Simulation summary

MgTiNiRh (F4̄3m, #216)
functional: r²SCAN
colour parameter L*: 75
colour parameter a*: 1
CIE 1976 b* coordinate: -2
metric chroma C*ab: 2

BaCaRu₂Si₂ (P4mm, #99)
functional: r²SCAN
colour parameter L*: 69
colour parameter a*: -3
CIE 1976 b* coordinate: 2
metric chroma C*ab: 4

Pt₁₂AgSb₃ (P4/mmm, #123)
functional: r²SCAN
colour parameter L*: 82
colour parameter a*: -1
CIE 1976 b* coordinate: -1
metric chroma C*ab: 1

La₆GeSb₂Se₃ (C2/m, #12)
functional: r²SCAN+rVV10
colour parameter L*: 62
colour parameter a*: -2
CIE 1976 b* coordinate: -2
metric chroma C*ab: 3

Sc₃Au₄Si₄ (Immm, #71)
functional: r²SCAN
colour parameter L*: 77
colour parameter a*: 0.00
CIE 1976 b* coordinate: 2
metric chroma C*ab: 2

Ca₂LaPd₉ (R3̄m, #166)
functional: r²SCAN
colour parameter L*: 80
colour parameter a*: 0.00
CIE 1976 b* coordinate: 2
metric chroma C*ab: 2

InSnSb (Cm, #8)
functional: r²SCAN+rVV10
colour parameter L*: 91
colour parameter a*: -1
CIE 1976 b* coordinate: 0.00
metric chroma C*ab: 1

Nb2Ni2In (P4/mbm)
functional: r²SCAN
colour parameter L*: 81
colour parameter a*: -1
CIE 1976 b* coordinate: 0.00
metric chroma C*ab: 2

TiTaC (C2/m)
functional: r²SCAN
colour parameter L*: 73
colour parameter a*: 1
CIE 1976 b* coordinate: 1
metric chroma C*ab: 2

TaPd₆Cu (P4/mmm, #123)
functional: r²SCAN
colour parameter L*: 84
colour parameter a*: -3
CIE 1976 b* coordinate: -1
metric chroma C*ab: 3

Sb₅Se₈ (F4̄3m, #216)
functional: r²SCAN+rVV10
colour parameter L*: 69
colour parameter a*: -5
CIE 1976 b* coordinate: -1
metric chroma C*ab: 5

Ir₂SnGe (Pmmn, #59)
functional: r²SCAN
colour parameter L*: 77
colour parameter a*: -1
CIE 1976 b* coordinate: 4
metric chroma C*ab: 4

La₂Rh₂Sn (Immm, #71)
functional: r²SCAN
colour parameter L*: 75
colour parameter a*: 2
CIE 1976 b* coordinate: 1
metric chroma C*ab: 2

La₂Cu₃AlGe₄ (P4̄m2, #115)
functional: r²SCAN
colour parameter L*: 78
colour parameter a*: 0.00
CIE 1976 b* coordinate: 1
metric chroma C*ab: 1

La₄Ga₂Si₅ (P2/m, #10)
functional: r²SCAN
colour parameter L*: 76
colour parameter a*: 2
CIE 1976 b* coordinate: 3
metric chroma C*ab: 3

La4InGa2 (R-3m)
functional: r²SCAN
colour parameter L*: 79
colour parameter a*: 1
CIE 1976 b* coordinate: -4
metric chroma C*ab: 4